DFT results

HfTiGe2Si2 (space group F222, #22) by GGA-PBE -> lattice constant a 5.043 Å, lattice constant b 8.626 Å, lattice constant c 8.914 Å
GeSi2O6 (space group C2, #5), oxygen-site nitrogen (site 3 of 3), 16.7% N by HSE06@PBE -> calculated gap between filled and empty levels 2.655 eV, net spin moment of the cell 1 μB, largest spin moment on one atom 0.299 μB